Computed values

| compound | system | functional | remark | result |
|---|---|---|---|---|
| reduced-density amorphous InGaZnO4 (ρ = 5.24 g cm⁻³) | Zn atom (bonded to 3 O; to 4 O without the defect; 2.53 Å from the defect) at an O vacancy (charge +2; the missing O was bonded to 1 In and 3 Zn; nearest metals In at 2.2 Å, Zn at 2.3 Å, Zn at 2.4 Å, Zn at 2.5 Å and Ga at 3.6 Å) | DFT (r2SCAN) | not checked against measurements; a learned potential made the glass; includes a lasting rearrangement of the glass; without the cell's charged background, about 0.2 eV higher per unit of positive charge; with the core hole its sign may differ | Zn 1s binding energy shift without final-state effects, relative to the Zn average in the defect-free film 0.44 eV; initial-state Zn 1s core-level binding energy shift relative to the same atom in the defect-free structure 0.82 eV |
| reaction TaH(Cp)* → TaH* + (Cp)* on Si-terminated TaSi2(10-12) | - | RPBE//rev-vdW-DF2 | - | energy barrier for the surface reaction from the adsorbed initial state 3.04 eV |
| bare W(110) | reaction Hf(MeCp)2Me(OMe) → C14H19HfO* + H* (by C-H scission; Hf(MeCp)2Me(OMe) = methoxo(methyl)bis(methylcyclopentadienyl)hafnium) at a full inhibitor layer of ethanol (bound by EtOH → C2H5O* + ½ H2; 6.7 per nm²), 1.48 nm² cell, gas at 10 Pa | transition-state theory on rev-vdW-DF2//r²SCAN+rVV10 | not checked against measurements; a product has no bond to the surface, and might desorb; an unconfirmed saddle; assumes that the H is carried off; its electronic state is in doubt; the inhibitors move aside, over an unknown barrier; with estimated vibrations | log10(r_net / s⁻¹) per site at 150 °C, competing reactions neglected -30.1; log10(r_net / s⁻¹) per site at 250 °C, competing reactions neglected -25.2; log10(r_net / s⁻¹) per site at 350 °C, competing reactions neglected -21.8 |
| the gas-phase dissociative ionization e⁻ + PdH → Pd + H⁺ + 2 e⁻ | - | r²SCAN-D4//ωB97X-D3(BJ) | not checked against measurements | thermochemical threshold Eth(0 K) 16.24 eV |